Simulation summary

- triclinic C<sub>10</sub>H<sub>20</sub>O<sub>2</sub>Si (P-1): r2SCAN+rVV10 elastic constant (C11) 35.4 GPa, elastic constant (C12) 0.9 GPa, elastic constant (C13) 5.3 GPa, elastic constant (C22) 30.1 GPa, elastic constant (C23) 11.5 GPa, elastic constant (C33) 19.4 GPa